{"compound": "KNbWO6", "space_group": "Ima2, #46", "method": "r2SCAN", "E_form [eV atom⁻¹]": -2.60}
{"compound": "KPt", "space_group": "P6_3/mmc, #194", "method": "r2SCAN+rVV10", "E_form [eV atom⁻¹]": 0.03}
{"compound": "W2MoTe2Se4", "space_group": "Amm2, #38", "method": "r2SCAN+D4", "E_form [eV atom⁻¹]": -0.46}
{"compound": "Sr2Ir5B4", "space_group": "Fmmm, #69", "method": "r2SCAN", "E_form [eV atom⁻¹]": -0.65}
{"compound": "RuSb", "space_group": "P6/mmm, #191", "method": "r2SCAN", "E_form [eV atom⁻¹]": 0.04}
{"compound": "LaIrSiH", "space_group": "P4/nmm, #129", "method": "r2SCAN", "E_form [eV atom⁻¹]": -1.00}
{"compound": "Cd2As3I", "space_group": "C2/c, #15", "method": "HSE06", "E_form [eV atom⁻¹]": -0.29}
{"compound": "Y2Mg2In", "space_group": "I4/mmm, #139", "method": "r2SCAN", "E_form [eV atom⁻¹]": -0.30}
{"compound": "ScCuAs2", "space_group": "P4/nmm, #129", "method": "r2SCAN+rVV10", "E_form [eV atom⁻¹]": -0.81}
{"compound": "NiIr7", "space_group": "P-6m2, #187", "method": "r2SCAN+rVV10", "E_form [eV atom⁻¹]": 0.03}
{"compound": "ZnGa2P4", "space_group": "C222_1, #20", "method": "r2SCAN", "E_form [eV atom⁻¹]": -0.31}
{"compound": "Tl2TiO3", "space_group": "P-1, #2", "method": "r2SCAN", "E_form [eV atom⁻¹]": -2.04}